Calculated properties

Compound & Space group & Theory & Remark & Mixing energy relative to Y$_{2}$Ge$_{3}$ and Y$_{2}$Si$_{3}$ in the Immm structure [meV per atom] \\
\hline
Y$_{2}$SiGe$_{2}$ & C2/m & mBEEF & doubtful: it includes the strain energy of another functional's geometry & 18.84 \\